First-principles data

We ran r2SCAN on r2SCAN+rVV10 geometries on a surface Ru atom (bonded to 9 Ru, and to O of the adsorbate; 0.1 Å above the adsorbate-free surface's top heavy atom; one of 3 alike) beside intact adsorbed Ti(OiPr)4 on bare Ru(0001) (coverage 0.63 per nm²) and found that its Bader effective charge of ruthenium in the ground state is 0.06 e and its Q_Bader of Ru (final state, incl. core-hole charge) is -0.21 e.